Simulation summary

Formula, Case, Method, Remark, Result
"O vacancy near the SiO2/GaN interface, polar faces of GaN", "a-SiO2/GaN(0001) Ga-face, interface 1, 3.6 Å into the a-SiO2, site bonded to 2 Si", HISS, one site in one model; a metastable level in HSE06; a nearby site is lower; a lower state of another sort isn't counted; the same calculation in HSE06 missed its lab check, +1/0 CTL relative to the GaN VBM 2.92 eV
oxygen vacancy near the Al2O3/GaN(0001) interface, "a-Al2O3/GaN(000-1) N-face, interface 2, 1.1 Å into the a-Al2O3, site bonded to 3 Al", HISS, one site in one model; one charge is only metastable; the glass itself may hold the carrier; the defect moves or rebonds away from this site; not converged with the cell's size; the same calculation in HSE06 missed its lab check, -1/-2 CTL relative to the GaN VBM 4.61 eV